Computed values

ordered Hf0.75Ti0.25O2 (space group P-43m, cubic), P_O defect (3-fold site), 1 in 16 | LAK | net spin moment of the cell: 1 μB | largest spin moment on one atom: 0.306 μB
La3SeO3 (space group R-3), neutral La interstitial, 28-atom cell | MS-PBEl (remark: doubtful: the moment doesn't fit the electron count, so bands are partly filled on this k-mesh) | net spin moment of the cell: 1.56 μB | largest spin moment on one atom: 0.396 μB
ordered Ga0.75Al0.25P0.25Sb0.75 (11-20) surface (space group P3m1, trigonal), 10.5 Å film | HSE06 hybrid DFT | calculated smallest direct gap: 1.558 eV
BaPd2Al5 (space group Immm), (010) surface, 18.3 Å film | HISS | work function: 3.4 eV
Sc3IrO (space group R-3c, rhombohedral) | GGA-PBEsol | lowest optical phonon at the zone centre (negative if imaginary): 44.74 cm⁻¹
V15Rh (space group Pm-3m, cubic), neutral Vac_V defect (site 1 of 4), 32-atom cell | PBEsol+DMFT | largest lasting moment of a d shell in the paramagnet: 0.360 μB | largest instantaneous moment of a d shell: 1.957 μB
Ti2Nb2Mo5 (space group Immm, orthorhombic) | PET-MAD-S 1.6 (machine-learned potential) | transverse speed of sound in a polycrystal: 2.522 km/s | elastic Debye temperature: 332.0 K
SrIr2Zn (space group R-3m, rhombohedral), Ni_Ir defect, 1 in 16 | HSEsol | density of states within about 0.4 eV of the Fermi level: 0.427 states/eV per atom